Q: What does LDA give for hafnium tin platinum selenide (HfSnPt$_2$Se$_8$) in P2/m (remark: doubtful: it includes the strain energy of another functional's geometry)?
A: The E$_{form}$ is -0.56 eV atom⁻¹.